First-principles data

We ran G₀W₀@r2SCAN (with r2SCAN's spin-orbit coupling added) on CdGa2SiAs4 (I-4, No. 82) and found that its computed E_g^dir (G0W0+SOC) is 0.95 eV and its computed difference between the direct and fundamental band gaps (G0W0+SOC) is 0.00 eV.
We ran G₀W₀@r2SCAN (with r2SCAN's spin-orbit coupling added) on K3BiO (P2_1/m, No. 11) and found that its computed E_g^dir (G0W0+SOC) is 1.43 eV and its computed difference between the direct and fundamental band gaps (G0W0+SOC) is 0.03 eV.
We ran G₀W₀@r2SCAN (with r2SCAN's spin-orbit coupling added) on InNbF8 (P-1, No. 2) and found that its computed E_g^dir (G0W0+SOC) is 9.29 eV and its computed difference between the direct and fundamental band gaps (G0W0+SOC) is 0.07 eV.
We ran G₀W₀@r2SCAN (with r2SCAN's spin-orbit coupling added) on PbO (Pcca, No. 54) and found that its computed E_g^dir (G0W0+SOC) is 2.88 eV and its computed difference between the direct and fundamental band gaps (G0W0+SOC) is 0.26 eV.
When SiC (Pbam, No. 55) is calculated with G₀W₀@r2SCAN, the computed E_g^dir (G0W0+SOC) is 4.12 eV and the computed difference between the direct and fundamental band gaps (G0W0+SOC) is 0.53 eV.
When Hg2Cd3O4(OH)Cl (C2/m, No. 12) is calculated with G₀W₀@r2SCAN (with r2SCAN's spin-orbit coupling added), the computed E_g^dir (G0W0+SOC) is 2.71 eV and the computed difference between the direct and fundamental band gaps (G0W0+SOC) is 0.03 eV.
When Sr11P6O2 (P-4m2, No. 115) is calculated with G₀W₀@r2SCAN (with r2SCAN's spin-orbit coupling added), the computed E_g^dir (G0W0+SOC) is 2.00 eV and the computed difference between the direct and fundamental band gaps (G0W0+SOC) is 0.00 eV.
We ran G₀W₀@r2SCAN (with r2SCAN's spin-orbit coupling added) on Bi2Ge2O7 (C2/m, No. 12) and found that its computed E_g^dir (G0W0+SOC) is 3.33 eV and its computed difference between the direct and fundamental band gaps (G0W0+SOC) is 0.00 eV.
When AgC2O2 (P2_1/c, No. 14) is calculated with G₀W₀@r2SCAN (with r2SCAN's spin-orbit coupling added), the computed E_g^dir (G0W0+SOC) is 3.32 eV and the computed difference between the direct and fundamental band gaps (G0W0+SOC) is 0.16 eV.
We ran G₀W₀@r2SCAN (with r2SCAN's spin-orbit coupling added) on Cd3TeSe2 (P3m1, No. 156) and found that its computed E_g^dir (G0W0+SOC) is 0.94 eV and its computed difference between the direct and fundamental band gaps (G0W0+SOC) is 0.00 eV.
We ran G₀W₀@r2SCAN (with r2SCAN's spin-orbit coupling added) on LiGeO2F (C2/m) and found that its computed E_g^dir (G0W0+SOC) is 5.53 eV and its computed difference between the direct and fundamental band gaps (G0W0+SOC) is 0.00 eV.
We ran G₀W₀@r2SCAN (with r2SCAN's spin-orbit coupling added) on Pb3SnO5 (Pmc2_1, No. 26) and found that its computed E_g^dir (G0W0+SOC) is 3.39 eV and its computed difference between the direct and fundamental band gaps (G0W0+SOC) is 0.00 eV.